With HSE06, we obtain for the La_Hf-H_i associate in monoclinic hafnia in P21/c, monoclinic (charge +1, spin 1/2, about C1 symmetry, nucleus: Hf with 7 O at 2.02 to 2.28 Å, 3.91 Å from the atom with the most spin) (remark: the isotropic part lacks core polarization) a ¹⁷⁷Hf HFC principal value A_ii (lowest in magnitude) of 1.18 MHz, a principal component of A(¹⁷⁷Hf) with the second-largest magnitude of 1.29 MHz and a ¹⁷⁷Hf principal hyperfine coupling constant (largest in magnitude) of 11.1 MHz.